Computed values

* Pt2Cr in I4/mmm, No. 139: r2SCAN bulk modulus 222 GPa
* PdIr in Pmmn, No. 59: r2SCAN bulk modulus 267 GPa
* Y8SiTe4Se3 in R-3m, No. 166: r2SCAN+rVV10 bulk modulus 72 GPa
* Cu6La2Sr2Ba2O13 in Fmm2, No. 42: r2SCAN bulk modulus 111 GPa